Q: What does DFT (PBE) give for Mo1 O5 Re1 (#9)?
A: The shortest Re–neighbor distance in the first coordination shell is 1.857 Å and the longest Re–X distance (X = first-shell neighbor) is 2.082 Å.